Simulation summary

## D019 MoCo₃ (space group P6₃/mmc), -3% strain along the [11̄00] axis, no transverse cell relaxation
PBEsol results
calculated band gap: 0.00 eV

## yttrium(III) chloride (space group Pmmn)
DSH results
calculated band gap: 6.74 eV

## Ti₅Ge₃C (space group P6₃/mcm)
r²SCAN results
calculated band gap: 0.00 eV

## imiterite (Ag2HgS2) (space group P21/c)
r²SCANh results
calculated band gap: 1.45 eV